Relaxed structures from a DFT study of these cases:
- H2 adsorbed on Cu2O(100) with 5.6 bridging OH per nm² (a model of copper's native oxide), carrying the product of Mo(C6H6)2 → C12H11Mo* + H* (by C-H scission)
- the reaction Mo(C6H6)(C6H5)* + H2 → Mo(C6H5)(H2)* + C6H6 (with the co-reactant's H-H bond parted) on Cu2O(100) with 5.6 bridging OH per nm² (a model of copper's native oxide), carrying the product of Mo(C6H6)2 → C12H11Mo* + H* (by C-H scission)

They can include metastable forms and reference structures, such as a clean host or a free molecule. Learned potentials proposed many of the starting structures, and made any amorphous part.

A slab (C6Cu64H24MoO40), relaxed in r2SCAN+rVV10 with the first 56 atoms held:
135
Lattice="11.9648 0 0 0 11.9648 0 0 0 30" pbc="T T F"
H 2.984 0.804 6.008
H 8.967 0.816 6.012
H 5.975 3.802 6.002
H 11.955 3.81 6.005
H 2.991 6.791 6.003
H 8.97 6.787 6
H -0.001 9.783 6.015
H 5.982 9.79 6.003
O 5.976 2.989 6.521
O 11.957 2.994 6.521
O 2.989 5.976 6.522
O 8.971 5.975 6.521
O 5.98 8.975 6.521
O 11.962 8.967 6.53
O 2.984 11.954 6.526
O 8.966 11.963 6.525
Cu 1.565 0.014 7.71
Cu 4.402 0.014 7.711
Cu 7.549 0.019 7.712
Cu 10.384 0.017 7.71
Cu 1.411 3.013 7.706
Cu 4.558 3.011 7.706
Cu 7.394 3.013 7.707
Cu 10.54 3.014 7.707
Cu 1.57 6.001 7.706
Cu 4.406 5.999 7.708
Cu 7.552 5.999 7.706
Cu 10.388 6.001 7.708
Cu 1.416 8.988 7.714
Cu 4.563 8.997 7.706
Cu 7.397 8.995 7.708
Cu 10.542 8.988 7.713
O 5.975 0.001 8.656
O 2.984 2.988 8.651
O 8.967 2.99 8.653
O 5.98 5.982 8.652
O 11.962 5.983 8.652
O 2.992 8.972 8.655
O 8.968 8.971 8.656
O 11.957 11.963 8.655
Cu 2.983 1.487 9.714
Cu 5.978 1.505 9.71
Cu 8.969 1.488 9.714
Cu 11.958 1.503 9.708
Cu 2.985 4.491 9.708
Cu 5.98 4.481 9.716
Cu 8.97 4.493 9.71
Cu 11.96 4.482 9.714
Cu 2.989 7.469 9.715
Cu 5.978 7.486 9.708
Cu 8.969 7.469 9.718
Cu 11.961 7.485 9.71
Cu 2.986 10.476 9.71
Cu 5.977 10.464 9.717
Cu 8.969 10.476 9.71
Cu 11.958 10.46 9.715
O 2.939 0.002 10.796
O 5.949 2.991 10.792
O 11.942 2.99 10.789
O 3.028 5.976 10.782
O 8.89 5.976 10.785
O 6.04 8.97 10.78
O 11.954 8.969 10.794
O 9.051 11.96 10.799
Cu 4.452 0.012 11.846
Cu 10.433 2.941 11.837
Cu 1.506 6.002 11.804
Cu 10.409 5.984 11.815
Cu 1.522 9.012 11.825
Cu 4.54 9.009 11.824
Cu 7.537 11.956 11.848
Cu 7.445 2.932 11.859
Cu 1.474 2.976 11.85
Cu 4.462 2.986 11.875
Cu 4.467 5.969 11.923
Cu 7.423 5.951 11.896
Cu 10.489 8.949 11.921
Cu 7.506 8.985 11.885
Cu 1.469 11.904 11.911
Cu 10.532 11.881 11.91
O 11.943 6.08 12.81
O 5.994 -0.001 12.854
O 8.946 2.88 12.913
O 2.959 3.014 12.934
O 3.046 9.066 12.87
O 5.951 5.938 13.003
O 8.975 8.965 12.98
O 0.027 11.78 13.045
Cu 3.003 7.426 13.733
Cu 0.208 7.759 13.701
Cu 11.937 1.502 13.817
Cu 8.925 4.471 13.831
Cu 2.791 4.614 13.827
Cu 8.886 7.339 13.834
Cu 5.922 10.421 13.841
Cu 2.97 10.651 13.821
Cu 9.144 1.341 13.905
Cu 2.844 1.445 13.883
Cu 5.972 1.528 13.862
Cu 5.989 4.345 13.912
Cu 11.88 4.595 13.862
Cu 5.915 7.55 13.885
Cu 9.167 10.512 13.954
Cu 0.087 10.17 14.06
O 11.73 3.041 14.821
O 8.918 5.899 14.993
O 2.774 6.062 15.035
O 5.833 9.007 15.027
O 2.748 0.038 15.102
O 5.922 2.914 15.079
O 9.314 11.926 15.119
H 9.788 5.899 15.439
C 0.318 8.786 15.402
H 10.209 11.958 15.505
H 6.721 2.899 15.62
H 0.265 3.125 15.645
H 2.471 9.014 15.614
H 6.612 9.017 15.596
H 3.507 0.074 15.697
H 3.475 5.928 15.682
H 10.183 8.202 15.68
H 1.039 11.953 15.931
Mo 0.778 6.475 15.972
C 11.179 8.151 16.11
C 1.56 8.675 16.109
O 0.127 11.856 16.269
H 1.073 4.83 16.434
H 11.362 5.572 16.377
H 0.142 11.006 16.726
C 1.738 7.929 17.317
C 11.314 7.583 17.406
H 2.728 7.824 17.745
H 10.441 7.136 17.866
C 0.612 7.391 18
H 0.72 6.89 18.95

A slab (C6Cu64H24MoO40), relaxed in r2SCAN+rVV10 with the first 56 atoms held:
135
Lattice="11.9648 0 0 0 11.9648 0 0 0 30" pbc="T T F"
H 2.984 0.804 6.008
H 8.967 0.816 6.012
H 5.975 3.802 6.002
H 11.955 3.81 6.005
H 2.991 6.791 6.003
H 8.97 6.787 6
H -0.001 9.783 6.015
H 5.982 9.79 6.003
O 5.976 2.989 6.521
O 11.957 2.994 6.521
O 2.989 5.976 6.522
O 8.971 5.975 6.521
O 5.98 8.975 6.521
O 11.962 8.967 6.53
O 2.984 11.954 6.526
O 8.966 11.963 6.525
Cu 1.565 0.014 7.71
Cu 4.402 0.014 7.711
Cu 7.549 0.019 7.712
Cu 10.384 0.017 7.71
Cu 1.411 3.013 7.706
Cu 4.558 3.011 7.706
Cu 7.394 3.013 7.707
Cu 10.54 3.014 7.707
Cu 1.57 6.001 7.706
Cu 4.406 5.999 7.708
Cu 7.552 5.999 7.706
Cu 10.388 6.001 7.708
Cu 1.416 8.988 7.714
Cu 4.563 8.997 7.706
Cu 7.397 8.995 7.708
Cu 10.542 8.988 7.713
O 5.975 0.001 8.656
O 2.984 2.988 8.651
O 8.967 2.99 8.653
O 5.98 5.982 8.652
O 11.962 5.983 8.652
O 2.992 8.972 8.655
O 8.968 8.971 8.656
O 11.957 11.963 8.655
Cu 2.983 1.487 9.714
Cu 5.978 1.505 9.71
Cu 8.969 1.488 9.714
Cu 11.958 1.503 9.708
Cu 2.985 4.491 9.708
Cu 5.98 4.481 9.716
Cu 8.97 4.493 9.71
Cu 11.96 4.482 9.714
Cu 2.989 7.469 9.715
Cu 5.978 7.486 9.708
Cu 8.969 7.469 9.718
Cu 11.961 7.485 9.71
Cu 2.986 10.476 9.71
Cu 5.977 10.464 9.717
Cu 8.969 10.476 9.71
Cu 11.958 10.46 9.715
O 2.992 0.003 10.787
O 5.956 2.99 10.795
O 11.939 2.989 10.79
O 3.029 5.975 10.787
O 8.914 5.977 10.789
O 6.01 8.971 10.784
O 11.948 8.968 10.794
O 9.002 11.962 10.794
Cu 10.429 2.965 11.842
Cu 1.513 5.99 11.82
Cu 10.437 5.993 11.819
Cu 1.515 8.967 11.83
Cu 4.512 8.962 11.836
Cu 4.481 0.01 11.866
Cu 1.462 3.016 11.867
Cu 4.469 3.013 11.877
Cu 7.449 2.959 11.869
Cu 4.466 5.97 11.934
Cu 7.451 5.964 11.903
Cu 10.47 8.944 11.909
Cu 7.475 8.975 11.888
Cu 1.499 11.871 11.856
Cu 10.507 11.855 11.86
Cu 7.515 11.958 11.875
O 11.958 6.072 12.828
O 8.944 2.926 12.929
O 2.964 3.072 12.933
O 3.026 8.958 12.897
O 0.032 11.704 12.939
O 5.995 11.962 12.912
O 5.968 5.959 12.994
O 8.951 8.96 12.97
Cu 11.911 1.409 13.717
Cu 0.128 7.723 13.737
Cu 2.992 10.617 13.737
Cu 2.857 1.475 13.833
Cu 2.89 7.315 13.774
Cu 9.148 1.359 13.882
Cu 5.989 1.551 13.883
Cu 5.992 4.379 13.923
Cu 9.039 4.508 13.864
Cu 2.855 4.629 13.906
Cu 11.913 4.57 13.929
Cu 8.999 7.362 13.87
Cu 5.875 7.546 13.905
Cu 5.862 10.401 13.865
Cu 9.171 10.506 13.936
Cu 0.064 10.115 13.96
O 11.652 2.906 14.749
O 2.762 0.03 15
O 9.07 5.934 15.034
O 5.953 2.948 15.089
O 5.742 8.987 15.056
O 9.328 11.929 15.087
O 2.719 6.017 15.186
C 0.342 8.843 15.411
H 10.226 0 15.463
H 9.929 5.961 15.497
H 2.51 9.197 15.467
H 3.511 0.055 15.608
H 0.059 2.841 15.635
H 6.765 2.941 15.612
H 0.421 5.148 15.576
H 6.51 9.001 15.642
H 3.497 6.11 15.747
H 1.059 0.003 15.85
H 10.203 8.417 15.905
Mo 0.781 6.772 16.136
C 1.643 8.904 16.056
O 0.161 11.929 16.236
C 11.221 8.401 16.279
H 0.158 11.088 16.71
H 11.533 5.779 16.811
C 1.902 8.295 17.307
C 11.464 7.96 17.6
H 2.917 8.246 17.682
C 0.82 7.795 18.095
H 10.635 7.563 18.171
H 0.997 7.36 19.067

A slab (C12Cu64H28MoO40), relaxed in r2SCAN+rVV10 with the first 56 atoms held:
145
Lattice="11.9648 0 0 0 11.9648 0 0 0 30" pbc="T T F"
H 2.984 0.804 6.008
H 8.967 0.816 6.012
H 5.975 3.802 6.002
H 11.955 3.81 6.005
H 2.991 6.791 6.003
H 8.97 6.787 6
H -0.001 9.783 6.015
H 5.982 9.79 6.003
O 5.976 2.989 6.521
O 11.957 2.994 6.521
O 2.989 5.976 6.522
O 8.971 5.975 6.521
O 5.98 8.975 6.521
O 11.962 8.967 6.53
O 2.984 11.954 6.526
O 8.966 11.963 6.525
Cu 1.565 0.014 7.71
Cu 4.402 0.014 7.711
Cu 7.549 0.019 7.712
Cu 10.384 0.017 7.71
Cu 1.411 3.013 7.706
Cu 4.558 3.011 7.706
Cu 7.394 3.013 7.707
Cu 10.54 3.014 7.707
Cu 1.57 6.001 7.706
Cu 4.406 5.999 7.708
Cu 7.552 5.999 7.706
Cu 10.388 6.001 7.708
Cu 1.416 8.988 7.714
Cu 4.563 8.997 7.706
Cu 7.397 8.995 7.708
Cu 10.542 8.988 7.713
O 5.975 0.001 8.656
O 2.984 2.988 8.651
O 8.967 2.99 8.653
O 5.98 5.982 8.652
O 11.962 5.983 8.652
O 2.992 8.972 8.655
O 8.968 8.971 8.656
O 11.957 11.963 8.655
Cu 2.983 1.487 9.714
Cu 5.978 1.505 9.71
Cu 8.969 1.488 9.714
Cu 11.958 1.503 9.708
Cu 2.985 4.491 9.708
Cu 5.98 4.481 9.716
Cu 8.97 4.493 9.71
Cu 11.96 4.482 9.714
Cu 2.989 7.469 9.715
Cu 5.978 7.486 9.708
Cu 8.969 7.469 9.718
Cu 11.961 7.485 9.71
Cu 2.986 10.476 9.71
Cu 5.977 10.464 9.717
Cu 8.969 10.476 9.71
Cu 11.958 10.46 9.715
O 9.013 0.001 10.79
O 6.011 2.989 10.792
O 11.915 2.99 10.778
O 2.928 5.978 10.797
O 9.085 5.977 10.797
O 0.032 8.967 10.788
O 5.859 8.972 10.779
O 2.984 11.963 10.793
Cu 4.493 0.011 11.848
Cu 7.51 0.014 11.847
Cu 1.451 3.001 11.829
Cu 4.488 2.998 11.823
Cu 4.475 5.976 11.797
Cu 7.548 5.972 11.807
Cu 10.456 8.945 11.802
Cu 7.392 8.977 11.781
Cu 7.503 3.01 11.873
Cu 10.444 3.012 11.876
Cu 10.546 6.056 11.94
Cu 1.477 8.959 11.937
Cu 4.403 8.979 11.908
Cu 1.518 11.896 11.903
Cu 10.51 11.893 11.866
Cu 1.494 6.053 11.959
O 6.012 5.968 12.819
O 8.909 8.974 12.802
O 6.006 0.029 12.904
O 2.965 3.001 12.857
O 8.978 3.037 12.979
O 2.95 9 13.043
O 0.024 11.779 12.96
O 0.039 6.14 13.083
Cu 3.151 1.416 13.773
Cu 11.893 1.453 13.773
Cu 6.034 1.609 13.845
Cu 6.045 4.409 13.802
Cu 11.94 4.442 13.797
Cu 3.199 4.555 13.806
Cu 8.851 7.401 13.76
Cu 6.036 7.545 13.778
Cu 11.796 10.075 13.758
Cu 6.03 10.403 13.828
Cu 8.929 10.551 13.763
Cu 9.002 1.431 13.873
Cu 8.981 4.626 13.909
Cu 3.202 7.397 13.906
Cu 3.155 10.62 13.897
Cu 11.897 7.684 14.173
O 11.848 2.933 14.856
O 6.012 3.027 15.043
O 3.445 5.934 15.021
O 6.02 8.957 14.987
O 8.932 11.932 15.002
O 3.276 0.09 15.091
O 8.841 6.072 15.053
H 4.373 5.925 15.296
H 4.179 0.089 15.437
H 0.637 2.851 15.478
H 6.839 3.03 15.542
H 6.837 8.949 15.501
C 11.718 9.104 15.457
H 9.738 11.88 15.532
H 9.64 6.224 15.586
H 9.557 8.795 15.613
H 1.247 5.267 15.774
H 1.891 9.449 15.8
H 2.393 1.51 16.178
C 10.459 9.057 16.165
H 10.828 4.801 16.328
C 0.908 9.425 16.263
H 2.797 2.968 16.413
O 2.059 2.357 16.522
C 0.841 5.582 16.729
C 11.438 5.363 17.028
Mo 11.891 7.64 17.278
H 2.721 6.412 17.393
C 10.348 9.313 17.546
C 0.798 9.711 17.64
C 1.686 6.233 17.651
H 9.384 9.251 18.038
H 1.689 9.939 18.213
C 10.906 5.8 18.261
C 11.509 9.629 18.293
H 9.861 5.635 18.494
C 1.156 6.66 18.894
C 11.754 6.439 19.197
H 11.439 9.809 19.359
H 1.79 7.175 19.605
H 11.347 6.803 20.133

A slab (C12Cu64H30MoO40), relaxed in r2SCAN+rVV10 with the first 56 atoms held:
147
Lattice="11.9648 0 0 0 11.9648 0 0 0 30" pbc="T T F"
H 2.984 0.804 6.008
H 8.967 0.816 6.012
H 5.975 3.802 6.002
H 11.955 3.81 6.005
H 2.991 6.791 6.003
H 8.97 6.787 6
H -0.001 9.783 6.015
H 5.982 9.79 6.003
O 5.976 2.989 6.521
O 11.957 2.994 6.521
O 2.989 5.976 6.522
O 8.971 5.975 6.521
O 5.98 8.975 6.521
O 11.962 8.967 6.53
O 2.984 11.954 6.526
O 8.966 11.963 6.525
Cu 1.565 0.014 7.71
Cu 4.402 0.014 7.711
Cu 7.549 0.019 7.712
Cu 10.384 0.017 7.71
Cu 1.411 3.013 7.706
Cu 4.558 3.011 7.706
Cu 7.394 3.013 7.707
Cu 10.54 3.014 7.707
Cu 1.57 6.001 7.706
Cu 4.406 5.999 7.708
Cu 7.552 5.999 7.706
Cu 10.388 6.001 7.708
Cu 1.416 8.988 7.714
Cu 4.563 8.997 7.706
Cu 7.397 8.995 7.708
Cu 10.542 8.988 7.713
O 5.975 0.001 8.656
O 2.984 2.988 8.651
O 8.967 2.99 8.653
O 5.98 5.982 8.652
O 11.962 5.983 8.652
O 2.992 8.972 8.655
O 8.968 8.971 8.656
O 11.957 11.963 8.655
Cu 2.983 1.487 9.714
Cu 5.978 1.505 9.71
Cu 8.969 1.488 9.714
Cu 11.958 1.503 9.708
Cu 2.985 4.491 9.708
Cu 5.98 4.481 9.716
Cu 8.97 4.493 9.71
Cu 11.96 4.482 9.714
Cu 2.989 7.469 9.715
Cu 5.978 7.486 9.708
Cu 8.969 7.469 9.718
Cu 11.961 7.485 9.71
Cu 2.986 10.476 9.71
Cu 5.977 10.464 9.717
Cu 8.969 10.476 9.71
Cu 11.958 10.46 9.715
O 2.965 0.004 10.789
O 0.028 2.989 10.787
O 5.931 2.99 10.798
O 3.055 5.976 10.783
O 8.861 5.977 10.788
O 6.042 8.97 10.78
O 11.938 8.968 10.797
O 9.012 11.961 10.797
Cu 7.456 2.965 11.829
Cu 10.463 2.979 11.804
Cu 1.526 6.019 11.799
Cu 10.41 6.014 11.773
Cu 1.51 8.968 11.825
Cu 4.537 8.994 11.813
Cu 4.456 0.041 11.866
Cu 1.501 3.041 11.891
Cu 4.462 3.035 11.908
Cu 7.413 5.956 11.926
Cu 10.461 8.93 11.913
Cu 7.492 8.97 11.901
Cu 10.513 11.844 11.871
Cu 1.477 11.88 11.87
Cu 7.509 11.96 11.862
Cu 4.463 5.951 11.964
O 11.943 6.097 12.758
O 5.981 0.017 12.894
O 8.968 2.939 12.871
O 3.045 9.031 12.856
O 2.98 3.115 12.994
O 5.948 5.923 13.047
O 8.957 8.943 12.997
O 0.025 11.701 12.978
Cu 11.885 1.429 13.714
Cu 2.944 7.375 13.705
Cu 2.974 10.666 13.734
Cu 9.14 1.365 13.833
Cu 2.797 1.473 13.81
Cu 9.062 4.519 13.826
Cu 11.873 4.573 13.837
Cu 6.221 1.535 13.891
Cu 6.232 4.348 13.944
Cu 2.686 4.72 13.89
Cu 9.015 7.343 13.889
Cu 5.853 7.535 13.917
Cu 0.199 7.612 13.864
Cu 0.081 10.046 13.904
Cu 5.867 10.423 13.852
Cu 9.166 10.506 13.937
O 11.557 2.953 14.705
O 2.699 0.05 15.021
O 9.119 5.912 15.047
O 5.747 9.006 15.038
O 6.395 2.915 15.108
O 2.585 6.171 15.142
O 9.321 11.95 15.064
H 10.222 0.026 15.433
H 0.04 5.578 15.44
C 0.394 8.804 15.395
H 2.555 9.109 15.414
H 7.293 2.894 15.467
H 9.996 5.922 15.47
H 3.449 0.088 15.627
H 11.833 2.917 15.625
H 6.52 9.016 15.616
H 3.354 6.055 15.726
H 1.003 0.018 15.861
H 10.277 8.331 15.928
H 4.223 3.01 15.965
C 1.684 8.908 16.037
H 1.795 2.677 16.145
O 0.122 0.038 16.285
C 11.289 8.416 16.309
C 3.612 3.7 16.535
Mo 0.853 6.773 16.454
C 2.253 3.533 16.633
H 0.08 11.168 16.766
C 4.245 4.764 17.231
H 5.321 4.878 17.159
H 11.453 6.086 17.182
C 1.458 4.42 17.399
C 1.943 8.591 17.379
H 0.438 4.148 17.633
C 11.507 8.264 17.699
H 2.948 8.663 17.774
C 3.504 5.591 18.041
C 2.093 5.446 18.142
C 0.843 8.228 18.222
H 10.672 7.997 18.336
H 3.998 6.35 18.637
H 1.584 5.879 18.99
H 1.001 8.023 19.272
